r²SCAN on HSE06 geometries gives substitutional P on the O site (P_O) in quartz (SiO₂) in P3₂21, #154 (charge 0, spin 1/2, about C1 symmetry, nucleus: O with 2 Si at 1.61 Å, 2.97 Å from the atom with the most spin) a quadrupole coupling eQVzz/h of ¹⁷O of -5.34 MHz and a net spin on the atom (in its Voronoi cell) of 0.020 electrons. r²SCAN on HSE06 geometries predicts that substitutional Cu on the Hf site (Cu_Hf) in baddeleyite-type HfO₂ (charge +1, spin 1, about C1 symmetry, nucleus: O with 2 Hf at 2.06 to 2.09 Å and 1 O at 2.30 Å, 2.71 Å from the atom with the most spin) (remark: a lower, rearranged state exists; the ground state is unsure) has a quadrupole coupling eQVzz/h of ¹⁷O of -11.3 MHz and a net spin on the atom (in its Voronoi cell) of 0.699 electrons. r²SCAN on HSE06 geometries predicts that substitutional Y on the Al site (Y_Al) in alpha-Al₂O₃ in R3̄c, #167 (charge +1, spin 1/2, about C1 symmetry, nucleus: O with 4 Al at 1.84 to 1.98 Å, 2.71 Å from the atom with the most spin) has a quadrupole coupling eQVzz/h of ¹⁷O of 2.06 MHz and a net spin on the atom (in its Voronoi cell) of 0.034 electrons.